First-principles data

Cs2CuBi intermetallic (Cmcm) | DFT-PBEsol | B_0: 13 GPa
Ti4Nb2AgHg (Pmmm) | r²SCAN+rVV10 | B_0: 145 GPa
SrHf3N4 (strontium hafnium nitride) (R-3m) | DFT-r2SCAN | B_0: 214 GPa
Cu3Zr8N12 (copper zirconium nitride) (R-3m) | DFT-r2SCAN | B_0: 175 GPa
Li9Ir8Al19 intermetallic (P-31m) | DFT-r2SCAN | B_0: 135 GPa
TiPtMg2Cs2Sb2O12 (P-1) | DFT-r2SCAN | B_0: 76 GPa
MoNiP8 (molybdenum nickel phosphide) (P-31c) | DFT-r2SCAN | B_0: 146 GPa
Hf2Se3 (hafnium selenide) (P6_3/mmc) | r²SCAN+rVV10 | B_0: 41 GPa